- BeTe(110) on a Cu3TaS4(110) substrate: r²SCAN+rVV10 interfacial work of separation 0.750 J/m², minimum interfacial distance 2.16 Å, interfacial dipole 0.548 eV
- HfSe2(0001) on a TeO2(110) substrate: r²SCAN+rVV10 interfacial work of separation 0.197 J/m², minimum interfacial distance 3.40 Å, interfacial dipole -0.104 eV